compound, case, functional, remark, result
"N–Si bond cleavage in adsorbed SiN on Ru(10-15), leaving N* and Si*", -, rev-vdW-DF2, not checked against measurements, reaction energy with each species adsorbed separately -0.68 eV
MoOCl3* + B* → MoOCl2* + BCl* on Mo(110), -, optB88-vdW//rev-vdW-DF2, this method puts whole depositions too far uphill, reaction energy with each species adsorbed separately 0.29 eV
the reaction CH2CH(CH2)O* → CH2CH(CH)O* + H* on Ir(111), -, RPBE//rev-vdW-DF2, not checked against measurements, reaction energy with each species adsorbed separately 0.51 eV
amorphous SiO2 with 4.1 OH/nm², "reaction [C4H7O2]* + MoO2Cl2 → Cl* + [C4H7O2]MoO2Cl at a full inhibitor layer of butanoic acid (bound by nPrCOOH + OH* → C4H7O2* + H2O; 3.4 per nm²), less one molecule per cell,, supercell area of 1.45 nm²", HSE06-D3(BJ)//r2SCAN+rVV10, not checked against measurements; one patch of a glass that a learned potential made; the separated products may be too high; the slab has a lower form, energy of the separated products relative to the separated reactants 0.75 eV